1. InGaZnO$_{4}$ in the amorphous state, O atom (bonded to 1 In, 1 Ga and 2 Zn; 3.28 Å from the defect) at an O vacancy (charge 0; the missing O was bonded to 2 Ga and 2 Zn; nearest metals Ga at 1.4 Å, Zn at 1.6 Å, Zn at 2.3 Å, Ga at 2.4 Å and Zn at 3.5 Å): HSE06 on r2SCAN geometries (remark: such values missed their lab check; a learned potential made the glass) C_Q(¹⁷O) 2.48 MHz